Calculated properties

Formula, System, Method, Remark, ¹⁷O quadrupole coupling constant (C_Q) [MHz], η_Q
low-density a-InGaZnO4 model with ρ = 5.24 g·cm⁻³, "O atom (of a hydroxyl; neighbours Ga at 1.95 Å (which has 5 O), In at 2.28 Å (6 O); H at 0.964 Å; 0.96 Å from the defect) at interstitial H (charge -1; as a hydroxyl; nearest metals Ga at 2.4 Å, Zn at 2.8 Å, In at 2.9 Å, Ga at 3.0 Å and Ga at 3.2 Å)", HSE06 on r2SCAN geometries, "such values missed their lab check; a learned potential made the glass; it may ionize in a larger cell; metals trap two of the electrons, and in HSE06 such forms are almost never as stable as charge +1; includes a lasting rearrangement of the glass", -7.07, 0.82